Computed values

Crystal & Symmetry & Case & Functional & Largest span of ¹³C's shielding [ppm] \\
\hline
dolomite CaMg(CO3)2 & R-3, #148 & element: C & an NMR calculation (GIPAW in PBEsol) & 70.4 \\